tetragonal Sr2Rh4Sn3Sb (space group P-4m2, No. 115), neutral antisite Sb on the Rh sublattice (site 2 of 3), periodic cell with 30 atoms; DFT-PBEsol; N(E) within ~0.4 eV of EF: 0.536 states/eV per atom
tetragonal CaLa2Bi9 (space group P4/mmm, No. 123), neutral H interstitial, periodic cell with 24 atoms; hybrid DFT (HSE06); N(E) within ~0.4 eV of EF: 0.454 states/eV per atom
tetragonal Ta3TiC4 (space group I4/mmm, No. 139), Zr incorporated on the Ti sublattice, substitution level 1/4; DFT (r2SCAN); N(E) within ~0.4 eV of EF: 0.298 states/eV per atom
trigonal TaMoS2Te2 (space group P3m1, No. 156), As incorporated on the S sublattice (site 2 of 4), substitution level 1/12; rVV10; N(E) within ~0.4 eV of EF: 0.607 states/eV per atom; spin polarization near EF: -2.04 %; total magnetic moment per cell: 2.51 Bohr magnetons; largest local magnetic moment (spin contribution): 0.222 Bohr magnetons
BaSbAs (space group P3m1), Ni substituting for As, 1 in 9; DFT (r2SCAN); N(E) within ~0.4 eV of EF: 0.409 states/eV per atom
cubic Zr3NbO (space group Pm-3m, No. 221), S incorporated on the O sublattice, substitution level 1/8; hybrid DFT (HSE06); N(E) within ~0.4 eV of EF: 0.533 states/eV per atom
tetragonal Ba2Sr2Pd (space group P4/mmm, No. 123), neutral N interstitial, periodic cell with 30 atoms; DFT (r2SCAN); N(E) within ~0.4 eV of EF: 0.745 states/eV per atom
monoclinic MgCoZn12 (space group C2/m, No. 12), neutral Zn monovacancy (site 2 of 4), periodic cell with 28 atoms; hybrid DFT (HSE06); N(E) within ~0.4 eV of EF: 0.246 states/eV per atom
trigonal Ta5MoN6 (space group P31m, No. 157), C incorporated on the N sublattice (next to 5 Ta), substitution level 1/18; HISS; N(E) within ~0.4 eV of EF: 0.138 states/eV per atom
monoclinic Sr3Ag11 (space group C2/m, No. 12), Y incorporated on the Sr sublattice (16-fold site), substitution level 1/6; DFT-PBEsol; N(E) within ~0.4 eV of EF: 0.376 states/eV per atom
cubic NiSi2 (space group Fm-3m, No. 225), Re incorporated on the Si sublattice, substitution level 1/32; r2SCAN+rVV10+SOC; N(E) within ~0.4 eV of EF: 0.301 states/eV per atom
tetragonal TiNbWAl5 (space group P4/mmm, No. 123), Ge incorporated on the Al sublattice (next to 6 Al, 2 Nb, 2 Ti and 2 W), substitution level 1/20; DFT (LDA); N(E) within ~0.4 eV of EF: 0.597 states/eV per atom
tetragonal Ir3NiSi2 (space group P-4m2, No. 115), neutral Ir monovacancy (site 3 of 3), periodic cell with 24 atoms; r2SCAN-L; N(E) within ~0.4 eV of EF: 0.599 states/eV per atom
tetragonal HfIrRhSn (space group I-4m2, No. 119); DFT-PBEsol (remark: doubtful: the average over energy may be far from the value at the Fermi level itself, and can even change the other way); N(E) within ~0.4 eV of EF: 0.495 states/eV per atom
hexagonal HfZr2 (space group P6/mmm, No. 191), neutral interstitial Hf, periodic cell with 36 atoms; hybrid DFT (HSE06); N(E) within ~0.4 eV of EF: 0.638 states/eV per atom
Ba2AgO3 (space group Immm), Pb substituting for Ag, 11.1% Pb; DFT-PBEsol; N(E) within ~0.4 eV of EF: 0.101 states/eV per atom
tetragonal Ti3CuZn2 (space group P4/mmm, No. 123), neutral H interstitial, periodic cell with 24 atoms; optB88-vdW; N(E) within ~0.4 eV of EF: 1.067 states/eV per atom
AuIn2 (space group Fm-3m), Lu substituting for In, 1 in 16; HISS; N(E) within ~0.4 eV of EF: 0.277 states/eV per atom
trigonal SrMnAsO6 (space group P312, No. 149); AM05; N(E) within ~0.4 eV of EF: 0.312 states/eV per atom; spin polarization near EF: 99.55 %; largest local magnetic moment (spin contribution): 1.907 Bohr magnetons
triclinic HfTiCr6C4N4 (space group P-1, No. 2); r2SCAN+rVV10; N(E) within ~0.4 eV of EF: 0.488 states/eV per atom
tetragonal Mg2ScPd3 (space group P4/mmm, No. 123), neutral antisite Pd on the Mg sublattice, periodic cell with 24 atoms; DFT-PBEsol; N(E) within ~0.4 eV of EF: 0.435 states/eV per atom
SnPt4Se10 (space group P-3m1), S substituting for Se (site 5 of 5), 10% S; rSCAN; N(E) within ~0.4 eV of EF: 0.170 states/eV per atom
tetragonal MoIr6Ga (space group P4/mmm, No. 123); OFR2; N(E) within ~0.4 eV of EF: 0.620 states/eV per atom
monoclinic Mo4Pd3Pt5 (space group C2, No. 5); vdW-DF-C09; N(E) within ~0.4 eV of EF: 0.636 states/eV per atom
Ca2Pt2Pd2P3 (space group I-4m2), neutral Ca-on-Pt antisite, 36-atom cell; rev-vdW-DF2; N(E) within ~0.4 eV of EF: 0.378 states/eV per atom
Th3P4-type Np3As4 (space group I-43d), Si substituting for As, 1 in 16; MS-PBEl; N(E) within ~0.4 eV of EF: 1.321 states/eV per atom; spin polarization near EF: 75.72 %; total magnetic moment per cell: 36.25 Bohr magnetons; largest local magnetic moment (spin contribution): 3.157 Bohr magnetons
Zr4FeCo (space group I422); hybrid DFT (HSE06); N(E) within ~0.4 eV of EF: 0.623 states/eV per atom
trigonal Al3Pt2 (space group P-3m1, No. 164); DFT (r2SCAN); N(E) within ~0.4 eV of EF: 0.180 states/eV per atom
tetragonal Ta3W2Ru (space group P4/mmm, No. 123), Mn incorporated on the W sublattice, substitution level 1/8; DFT-PBEsol; N(E) within ~0.4 eV of EF: 0.542 states/eV per atom
hexagonal La3TiSb5 (space group P63/mcm, No. 193); optPBE-vdW; N(E) within ~0.4 eV of EF: 0.393 states/eV per atom
rhombohedral Ag4Cu3 (space group R3m, No. 160), neutral interstitial Ag, periodic cell with 28 atoms; DFT (r2SCAN); N(E) within ~0.4 eV of EF: 0.269 states/eV per atom
orthorhombic LaRh2P2 (space group Fmmm, No. 69); HISS; N(E) within ~0.4 eV of EF: 0.257 states/eV per atom